r2SCAN+rVV10 run on Si(100)-p(2×2) (clean, buckled dimers), band of the bend of CH bonded to two C and Hf (mixed with the skeletal bend at CH bonded to two C and Hf; the 6th highest in wavenumber of 6 such; 4 modes per cell) at the reacting site after the step HfCp(NMe2)3 → Hf(C5H5)(NMe2)2* + NMe2*, lateral cell size 1.2 nm² (remark: the product may have lower forms) finished: minimum harmonic wavenumber among the band's modes = 805 cm⁻¹, harmonic frequency ω of the band's highest-frequency mode = 853 cm⁻¹, harmonic vibrational wavenumber for light polarised along the surface normal = 830 cm⁻¹, IR frequency in the harmonic approximation, with the E-field along the surface = 840 cm⁻¹
r2SCAN+rVV10 run on OH-terminated amorphous SiO2 (4.1 OH nm⁻²), band of the symmetric C-H stretch of CH3 bonded to N (2 modes per cell) at the reacting site before the step (O)2Hf(NEtMe)2* + H2O → (O)2Hf(NEtMe)(OH)* + HNEtMe (earlier: Hf(NEtMe)4 binds at O-H and loses NEtMe as HNEtMe, then the grafted group loses NEtMe as HNEtMe to another O-H), lateral cell size 1.5 nm² (remark: such values missed their lab check in r2SCAN+rVV10; one small patch, and a learned potential made the glass) finished: minimum harmonic wavenumber among the band's modes = 2942 cm⁻¹, harmonic frequency ω of the band's highest-frequency mode = 2962 cm⁻¹, harmonic vibrational wavenumber for light polarised along the surface normal = 2942 cm⁻¹, IR frequency in the harmonic approximation, with the E-field along the surface = 2961 cm⁻¹
r2SCAN+rVV10 run on amorphous InGaZnO4 with 6.9 OH per nm², band of the antisymmetric Si-Cl stretch of Cl bonded to Si (2 modes per cell) at the reacting site after the step O-H* + O-Si(SiCl3)Cl2* → (O)2Si(SiCl3)Cl* + HCl (earlier: Si2Cl6 binds at O-H and loses Cl as HCl; SiCl3 = trichlorosilyl), 1.2 nm² cell (remark: such values missed their lab check in r2SCAN+rVV10; one small patch, and a learned potential made the glass; the product may have lower forms) finished: minimum harmonic wavenumber among the band's modes = 568 cm⁻¹, harmonic frequency ω of the band's highest-frequency mode = 582 cm⁻¹
r2SCAN+rVV10 run on Si0.5Ge0.5(100), with OH on each dimer's Si and H on its Ge, on alternate sides of the row, band of the antisymmetric Si-C stretch of CH3 bonded to Si (mixed with the rock of CH3 bonded to Si; 2 modes per cell) at the reacting site after the step O-H* + SiMe3(NMe2) → O-SiMe3* + HNMe2, 1.2 nm² cell (remark: one random arrangement of the alloy; the product may have lower forms) finished: minimum harmonic wavenumber among the band's modes = 701 cm⁻¹, harmonic frequency ω of the band's highest-frequency mode = 707 cm⁻¹
r2SCAN+rVV10 run on NH2/NH-terminated β-Si3N4(0001) (6.0 NH2 nm⁻², 6.0 NH nm⁻²), band of the scissor of NH2 bonded to Hf and Si (mixed with the scissor of NH2 bonded to Hf; scissor of NH2 bonded to Si; 2 modes per cell) at the reacting site after the step N-HfCl(NH2)2* + NH3 → N-Hf(NH2)3* + HCl (earlier: HfCl4 binds at N-H and loses Cl as HCl, then NH3 replaces the grafted group's Cl with NH2, releasing HCl (twice)), lateral cell size 1.5 nm² (remark: such values missed their lab check in r2SCAN+rVV10; the product may have lower forms) finished: minimum harmonic wavenumber among the band's modes = 1564 cm⁻¹, harmonic frequency ω of the band's highest-frequency mode = 1595 cm⁻¹
r2SCAN+rVV10 run on hydroxylated (-111) surface of monoclinic HfO2 with 2.3 terminal OH/nm² and 2.3 bridging OH/nm², band of the antisymmetric C-H stretch of CH3 bonded to C (3 modes per cell) at the reacting site after the step O-H* + AlEt3 → O-AlEt2* + C2H6, lateral cell size 1.3 nm² (remark: such values missed their lab check in r2SCAN+rVV10; the product may have lower forms) finished: minimum harmonic wavenumber among the band's modes = 3033 cm⁻¹, harmonic frequency ω of the band's highest-frequency mode = 3073 cm⁻¹, harmonic vibrational wavenumber for light polarised along the surface normal = 3036 cm⁻¹, IR frequency in the harmonic approximation, with the E-field along the surface = 3049 cm⁻¹
r2SCAN+rVV10 run on H-terminated Ge(100)-(2×1) (one H per dimer atom), band of the rock of CH3 bonded to N (mixed with the rock of CH3 bonded to C; the lower in wavenumber of 2 such; 2 modes per cell) at the reacting site after the step Ge-H* + Hf(NEtMe)4 → Ge-NEtMe* + HfH(NEtMe)3, lateral cell size 1.3 nm² (remark: the product may have lower forms) finished: minimum harmonic wavenumber among the band's modes = 1104 cm⁻¹, harmonic frequency ω of the band's highest-frequency mode = 1130 cm⁻¹
r2SCAN+rVV10 run on Ir(111), with a quarter layer of O in fcc hollows (2×2), band of the bend of CH bonded to two C and Ru (mixed with the skeletal bend at CH bonded to two C and Ru; the 6th highest in wavenumber of 7 such; 11 modes per cell) at the reacting site after the step RuCp2 → C10H9Ru* + H* (RuCp2 dissociates at a C-H bond of a ring), lateral cell size 1.0 nm² (remark: such values missed their lab check in r2SCAN+rVV10; the product may have lower forms) finished: minimum harmonic wavenumber among the band's modes = 819 cm⁻¹, harmonic frequency ω of the band's highest-frequency mode = 917 cm⁻¹
r2SCAN+rVV10 run on AlN(10-10), with one OH on each top Al and one H on each top N, band of the Al-O stretch of OH bonded to Al (mixed with the bend of OH bonded to Al; 3 modes per cell) at the reacting site before the step O-H* + Hf(NMe2)4 → O-Hf(NMe2)3* + HNMe2, 0.9 nm² cell finished: minimum harmonic wavenumber among the band's modes = 760 cm⁻¹, harmonic frequency ω of the band's highest-frequency mode = 787 cm⁻¹
r2SCAN+rVV10 run on hydroxyl-terminated α-Al2O3(0001) (15.3 μ-OH/nm²), band of the bend of OH bonded to two Al (mixed with the rock of CH3 bonded to Si; the lower in wavenumber of 2 such; 2 modes per cell) at the reacting site before the step O-H* + O-SiMe2(NMe2)* → (O)2SiMe2* + HNMe2 (earlier: SiMe2(NMe2)2 binds at O-H and loses NMe2 as HNMe2), lateral cell size 1.4 nm² (remark: such values missed their lab check in r2SCAN+rVV10) finished: minimum harmonic wavenumber among the band's modes = 844 cm⁻¹, harmonic frequency ω of the band's highest-frequency mode = 856 cm⁻¹, harmonic vibrational wavenumber for light polarised along the surface normal = 856 cm⁻¹, IR frequency in the harmonic approximation, with the E-field along the surface = 851 cm⁻¹
r2SCAN+rVV10 run on hydroxylated hexagonal La2O3(0001) with 10.0 × 10¹⁴ OH per cm², band of the O-H stretch of OH bonded to three La (2 modes per cell) at the reacting site before the step O-H* + SiMe3(NMe2) → O-SiMe3* + HNMe2, lateral cell size 1.2 nm² (remark: such values missed their lab check in r2SCAN+rVV10; one of several forms of this termination) finished: minimum harmonic wavenumber among the band's modes = 3793 cm⁻¹, harmonic frequency ω of the band's highest-frequency mode = 3816 cm⁻¹